1. PdSeS (Pca21): r²SCAN+rVV10 net spin moment 0.00 Bohr magnetons per atom
2. rhombohedral Pd₂AsI₂ (R3m, no. 160): PBE net spin moment 0.00 Bohr magnetons per atom
3. monoclinic MgBe₂F₆ (C2, no. 5): r²SCAN net spin moment 0.00 Bohr magnetons per atom
4. NaLiI2 (Pna21): r²SCAN+rVV10 net spin moment 0.00 Bohr magnetons per atom
5. orthorhombic CuHS (Pca2₁, no. 29): r²SCAN+D4 net spin moment 0.00 Bohr magnetons per atom
6. tetragonal Sr₃H₃I₂Br (P4/nmm, no. 129): r²SCAN+rVV10 net spin moment 0.00 Bohr magnetons per atom
7. orthorhombic LiNbB₄ (Pmmm, no. 47): PBE net spin moment 0.00 Bohr magnetons per atom
8. orthorhombic InTeBr (Pnnm, no. 58): r²SCAN+rVV10 net spin moment 0.00 Bohr magnetons per atom
9. monoclinic VO(AsO₄) (C2/c, no. 15): r²SCAN+rVV10 net spin moment 0.00 Bohr magnetons per atom
10. ScIn (P4/mmm): r²SCAN net spin moment 0.00 Bohr magnetons per atom
11. cubic ZrRu₂Zn (Fm3̄m, no. 225): r²SCAN net spin moment 0.00 Bohr magnetons per atom
12. Pt6HgIn5 (Imm2): r²SCAN+rVV10 net spin moment 0.00 Bohr magnetons per atom
13. trigonal Ti₂CH (P3m1, no. 156): r²SCAN net spin moment 0.00 Bohr magnetons per atom
14. ZnPt(CN)4 (Cccm): r²SCAN net spin moment 0.00 Bohr magnetons per atom
15. rhombohedral SrHgSn₂O₆ (R32, no. 155): r²SCAN net spin moment 0.00 Bohr magnetons per atom
16. tetragonal Tl₂BaSrF₆ (P4mm, no. 99): HSE06 net spin moment 0.00 Bohr magnetons per atom
17. triclinic Si₄O₅(PO₄)₂ (P1̄, no. 2): r²SCAN net spin moment 0.00 Bohr magnetons per atom
18. rhombohedral ordered Cs₀.₅Na₀.₅N₃ (R3̄m, no. 166): r²SCAN net spin moment 0.00 Bohr magnetons per atom
19. orthorhombic Ba₂Au₃Ge₅ (Ibam, no. 72): r²SCAN net spin moment 0.00 Bohr magnetons per atom
20. rhombohedral Ti₃WC₄ (R3̄m, no. 166): r²SCAN net spin moment 0.00 Bohr magnetons per atom
21. tetragonal LiCdVO₄ (I4̄, no. 82): r²SCAN net spin moment 0.00 Bohr magnetons per atom
22. NiCuZn (Pmm2): r²SCAN net spin moment 0.00 Bohr magnetons per atom
23. monoclinic IrNbO₂Cl₄ (C2/m, no. 12): r²SCAN+rVV10 net spin moment 0.00 Bohr magnetons per atom
24. Na2AgAs (Cmcm): r²SCAN+rVV10 net spin moment 0.00 Bohr magnetons per atom